DFT results

formula; space group; case; theory; result
SnGe11; P3m1, no. 156; -; GFN1-xTB (tight binding); "shear modulus (Hill average) 26.38 GPa; Young's modulus (Hill average) 70.04 GPa; elastic constant C11 101.7 GPa; elastic constant C12 55.42 GPa; elastic constant C13 42.72 GPa; elastic constant C33 123.6 GPa"
Mg6SiSnGe; Imm2; +2.4% biaxial strain in the (010) plane; PBE; theoretical band gap 0.0 eV